Calculated properties

TiAl$_3$(001) grown on MoSe$_2$(0001) was studied in r2SCAN+rVV10 (remark: this method failed a lab check: work of separation), where its work of separation (WoS) equals 0.994 J m-2.
Within r2SCAN+rVV10, KSmS$_2$(10-14) grown on tetragonal BaTiO$_3$(110), lattice match 2 is found to have a work of separation (WoS) of 1.00 J m-2, a minimum distance across the interface d$_{min}$ of 2.27 angstrom and an interface dipole potential of 0.490 eV.